- Rh(100) with subsurface interstitial O, the most weakly bound atom of an adsorbed layer of 10.4 O atoms/nm² (6 per cell), with the others left on the surface, most stable site 2.15 to 4.3 Å deep: rev-vdW-DF2 (remark: the layer reconstructs the surface, and other reconstructions may be lower) height of O above the clean surface's top atoms -2.63 Å, distance from O to the nearest Rh 1.93 Å, distance from O to the nearest other O of the layer 4.16 Å, Bader charge of O -0.80 e
- single oxygen atom substituted into the copper lattice 5.4 Å beneath the (100) face, O relaxes off the site: rev-vdW-DF2 height of O above the clean surface's top atoms -4.42 Å, displacement of O from the lattice site 0.94 Å, distance from O to the nearest Cu 2.04 Å, Bader charge of O -0.97 e, largest displacement of a host atom 0.09 Å
- transition state for diffusion of O into the Al-terminated θ-CuAl2(001) surface, the most weakly bound atom of an adsorbed layer of 9.6 O atoms/nm² (7 per cell), with the others left on the surface, between its most stable site up to 2.15 Å deep and that 2.15 to 5 Å deep: rev-vdW-DF2 (remark: the layer reconstructs the surface, and other reconstructions may be lower; a whole plane shifted sideways, so it may depend on the slab's size) height of O above the clean surface's top atoms 0.70 Å, distance from O to the nearest Al 1.77 Å, distance from O to the nearest Cu 1.99 Å, distance from O to the nearest other O of the layer 3.01 Å, Bader charge of O -1.42 e
- subsurface interstitial O under the Al/Rh-terminated RhAl(110) surface, the most weakly bound atom of an adsorbed layer of 10.6 O atoms/nm² (8 per cell), with the others left on the surface, most stable site up to 2.15 Å deep: rev-vdW-DF2 (remark: the layer reconstructs the surface, and other reconstructions may be lower; a whole plane shifted sideways, so it may depend on the slab's size; metastable, as a structure with another adatom moved lies lower) height of O above the clean surface's top atoms -0.98 Å, distance from O to the nearest Al 1.87 Å, distance from O to the nearest Rh 2.12 Å, distance from O to the nearest other O of the layer 2.62 Å, Bader charge of O -1.49 e